DFT results

| Compound | Method | Remark | E<sub>f</sub>(V_Mo) [eV] | Molybdenum self-interstitial formation energy [eV] |
|---|---|---|---|---|
| Mo self-diffusion along the Σ9 (114)[1-10] symmetric tilt grain boundary in bcc Mo | RPBE | the same calculation in r2SCAN missed its lab check | 1.57 | 1.47 |